First-principles data

Ag5BiSeS3 (P21) by r²SCAN+rVV10 -> volume 20.8 Å³ per atom
ZnGa2SiS6 (P2), no spin by r²SCAN+rVV10 -> volume 20.8 Å³ per atom